Computed values

Task: estimate the DFT-PBEsol result for Cd substituting for In in InS [Pnnm] (1 in 16).
Answer: substitution energy 0.89 eV